Calculated properties

| crystal | space group | functional | result | measured |
|---|---|---|---|---|
| trigonal CaMg5Bi4 intermetallic | P-3m1, #164 | r²SCAN+rVV10 | formation energy -0.50 eV/atom | - |
| ilmenite magnesium metastannate | - | HSE06 | computed band gap 4.51 eV | MgSnO3 (phase not stated): optical gap 3.38 eV (film, direct allowed, spray-deposited from 1:1 Mg:Sn solution, annealed at 500 C, Tauc plot) |